DFT results

* [SiO(C₆H₄O₂)(OH)₂]²⁻(aq) + C₆H₆O₂(aq) ⇌ [Si(C₆H₄O₂)₂(OH)₂]²⁻(aq) + H₂O, ligand, in any protonation state: catecholate: ωB97M-V/SMD//B3LYP-D4 with no outer waters (remark: not checked against measurements, and ωB97M-V/SMD's mean absolute error on binding constants is 8.1 log units) log10 of the equilibrium constant at 25 °C 11.5, standard Gibbs energy of reaction at 25 °C -65.4 kJ/mol
* Br atom loss from gaseous LaBr₃ to form LaBr₂: r2SCAN-D4//ωB97X-D3(BJ) (remark: not checked against measurements) bond dissociation energy at 0 K 4.67 eV
* O atom loss from gaseous NCO to form CN, parent molecule: the neutral radical of the isocyanato ligand: r2SCAN-D4//ωB97X-D3(BJ) (remark: not checked against measurements) bond dissociation energy at 0 K 6.22 eV
* InP (F-43m) with 6.25% of the P atoms replaced by Te (1.2×10²¹ cm⁻³), periodic supercell, dopant charge state q = 0, undoped r2SCAN+rVV10 cell parameters, site point group -43m: r2SCAN (remark: not checked against measurements) mean nearest-neighbor distance of Te 2.845 Å, displacement of Te from the lattice site 0.00 Å, mean nearest-neighbor distance of the replaced atom in the undoped host 2.549 Å
* individual Na atom on free-standing graphene with a pore-6 defect (six atoms of one ring removed), its 6 edge atoms each decorated with a single H, adsorption minimum, periodically repeated 72-atom sheet: r2SCAN+rVV10 work function (on the atom's side) 2.69 eV
* bare Mo(110) slab, reaction MoO2Cl2 → MoO2Cl* + Cl* at a full inhibitor layer of 1-hexyne (bound by BuCCH → C6H9* + ½ H2; 5.9 per nm²), less one molecule per cell,, slab cell with a surface area of 1.54 nm²: r2SCAN+rVV10 (remark: not checked against measurements) reaction energy (from the separated reactants to the adsorbed products) -3.12 eV
* amorphous SiCN:H dielectric whose H atomic fraction is 39% (represented by Si₃₆N₂₂C₂₈H₅₄), reaction Si-H + CH3OH → Si-OCH3 + H2 of one molecule with one Si-H bond, at one 1.49 Å bond picked for a low product, with the attacked Si bonded to 1 H, 1 N and 2 C, and the leaving H to 1 Si: r2SCAN on r2SCAN+rVV10 geometries (remark: the same calculation in r2SCAN+rVV10 missed its lab check on reaction energies; the glass is a bond-switching model) reaction energy (from the free gas and the empty glass, with the by-product removed to the gas, negative if favourable) -1.03 eV
* reaction Ru(Me-amd)2* + O* → Ru(Me-amd)* + CH3NC(CH3)(O)NCH3* on Ru(10-15), Me-amd: N,N'-dimethylacetamidinate: optB88-vdW//rev-vdW-DF2 (remark: this method puts whole depositions too far uphill) reaction energy (each species adsorbed separately) 1.02 eV